DFT results

Calculations on Al1 B1 Ta2 [P6_3/mmc, no. 194] with N12 yield a calculated energy gap of 0.00 eV. With HSE06, we obtain for Li4 Ra1 Sb2 [R-3m, no. 166] (-0.5% biaxial strain in the (0001) plane) a calculated smallest direct gap of 1.476 eV, a strain energy per atom of 0.315 meV atom⁻¹ and an average in-plane stress (tensile positive) of -0.406 GPa. Calculations on K2CaZn2Te4 [C2/m] with MACE-MPA-0 (machine-learned potential) yield a lowest Γ-point phonon frequency excluding acoustic modes (imaginary reported as negative) of 42.49 1/cm. With LDA, we obtain for N3 Y2 Zr1 [P-3m1, no. 164] (at 16 GPa) a volume of 12.2 A^3/atom. With HSE06, we obtain for Ca1 Ga2 Si1 Zn1 [Imm2, no. 44] a calculated energy gap of 0.00 eV. Calculations on Li1 O6 Sc1 Sn2 [R3, no. 146] (+2.4% uniaxial strain along [0001]) with LDA yield a lowest Γ-point phonon frequency excluding acoustic modes (imaginary reported as negative) of 167.3 1/cm. Calculations on Ag1 Br2 Rb1 [P4/nmm, no. 129] (on the lattice of CsAgBr2) with PBEsol yield a lowest Γ-point phonon frequency excluding acoustic modes (imaginary reported as negative) of 23.04 1/cm, a one-third of the trace of the high-frequency dielectric tensor of 3.561, a directionally averaged long-wavelength refractive index of 1.887 and an extraordinary minus ordinary refractive index of -0.097. Calculations on Rb2ZnCl4 (rubidium tetrachlorozincate) [I4/mmm, no. 139] with r²SCAN (remark: doubtful: two programs disagree under PBEsol) yield a static dielectric constant ε0 of 11.6. With MACE-MPA-0 (machine-learned potential), we obtain for Bi2 In1 O1 Sc1 [P4/mmm, no. 123] a volume of 24.8 A^3/atom. With SCAN, we obtain for ordered Mg0.8Zn0.2O [R-3m, no. 166] a reciprocal of the direction-averaged inverse hole effective mass of 1.237 m₀. With HSE06, we obtain for Mg1 Se2 Te1 Zn2 [P3m1, no. 156] a calculated energy gap of 1.43 eV. Calculations on Ca1 O4 Zn3 [P-43m, no. 215] with r²SCAN yield a crystal density of 4.798 g/cm³, an average nearest-neighbor distance of 2.015 Å, a lattice parameter a of 4.701 Å and an average distance from the Ca site to its 4 nearest neighbors of 2.187 Å.